Relaxed structures from a DFT study of a free-standing (101) film of 5 cation layers cut from tetragonal (P42/nmc) Hf0.5Zr0.5O2; indexed on a 3.6 × 3.6 × 5.2 Å cell, Hf and Zr in alternate planes, with 6 H2O taken up on each face per 45 Å² cell

They can include metastable forms, forms that only their symmetry keeps from distorting, and reference structures, such as a clean host or a free molecule. Many lattices were held, and may come from another functional. Learned potentials proposed many of the starting structures, and made any amorphous part.

A film (24 H, 10 Hf, 52 O and 10 Zr atoms), relaxed in r2SCAN+rVV10:
96
Lattice="7.1594 0 0 3.5797 6.2971 0 0 0 34.8" pbc="T T F"
H 7.039 6.045 7.01
H 4.222 6.06 7.37
O 6.374 5.853 7.677
O 10.488 5.941 7.723
H 3.352 5.024 8.085
H 6.651 4.993 8.087
H 1.999 1.099 8.687
H 5.708 1.117 8.651
H 7.913 3.172 9.042
H 4.338 3.111 9.065
O 7.113 3.744 9.145
H 2.81 3.001 9.16
H 6.396 3.03 9.15
O 3.547 3.694 9.178
O 1.803 1.807 9.315
O 5.424 1.785 9.289
H 3.581 0.009 9.499
H 3.607 6.287 9.507
O 3.61 6.281 10.483
O 7.188 6.292 10.465
O 5.359 3.604 11.133
O 8.928 3.607 11.143
Zr 1.773 1.399 11.407
Zr 5.362 1.394 11.386
Hf 3.56 4.429 11.534
Hf 7.138 4.445 11.546
O 3.575 2.12 12.064
O 7.146 2.117 12.079
O 5.412 5.843 12.348
O 8.959 5.849 12.345
O 3.589 4.336 13.549
O 7.171 4.332 13.56
O 1.786 1.658 13.876
O 5.363 1.654 13.889
Zr 5.372 5.664 14.416
Zr 8.948 5.668 14.413
Hf 3.574 2.47 14.472
Hf 7.152 2.466 14.47
O 3.578 0.204 15.025
O 7.161 0.202 15.026
O 5.374 3.792 15.33
O 8.963 3.792 15.33
O 3.585 2.323 16.513
O 7.165 2.324 16.512
O 5.372 5.937 16.819
O 8.949 5.939 16.816
Hf 3.581 0.464 17.425
Hf 7.16 0.462 17.419
Zr 5.371 3.642 17.383
Zr 8.952 3.642 17.381
O 3.581 4.49 17.981
O 7.162 4.484 17.991
O 1.797 1.765 18.284
O 5.374 1.765 18.285
O 3.588 0.298 19.47
O 7.165 0.296 19.466
O 5.363 3.926 19.776
O 8.958 3.926 19.779
Zr 1.788 1.638 20.33
Zr 5.368 1.635 20.332
Hf 3.582 4.741 20.388
Hf 7.16 4.727 20.389
O 3.579 2.469 20.936
O 7.157 2.482 20.88
O 5.379 6.049 21.243
O 8.959 6.049 21.25
O 7.17 4.533 22.452
O 3.606 4.553 22.454
O 1.771 2.006 22.727
O 5.379 2.01 22.739
Zr 5.357 5.957 23.259
Zr 8.943 5.963 23.268
Hf 3.567 2.707 23.381
Hf 7.156 2.717 23.44
O 3.568 0.518 23.643
O 7.155 0.52 23.681
O 5.409 4.083 24.344
O 8.976 4.084 24.328
H 5.37 4.066 25.31
H 8.984 4.083 25.304
O 3.596 2.304 25.455
O 7.209 2.327 25.51
O 1.756 0.372 25.7
O 5.333 0.411 25.66
H 1.033 1.075 25.678
H 4.599 1.107 25.651
H 2.551 0.956 25.779
H 6.122 0.995 25.761
H 3.782 3.013 26.084
H 7.491 2.997 26.148
H 4.875 5.4 26.732
H 8.724 5.365 26.731
O 8.708 4.445 27.086
O 4.59 4.534 27.125
H 9.601 4.33 27.439
H 5.253 4.326 27.79
